Compound & Case & Theory & Remark & ⁷¹Ga quadrupole coupling C_Q (eQV_zz/h) [MHz] \\
\hline
amorphous InGaZnO4 & Ga atom (bonded to 4 O; 3.16 Å from the defect) at an O vacancy holding one H (charge +1; as H on metal; the missing O was bonded to 3 In and 1 Ga; nearest metals In at 1.9 Å, In at 2.1 Å, Ga at 2.4 Å, In at 2.4 Å and Ga at 3.3 Å) & LAK on r²SCAN geometries & such values missed their lab check; a learned potential made the glass; includes a lasting rearrangement of the glass; the sign means little, as η is near 1 & 22.2 \\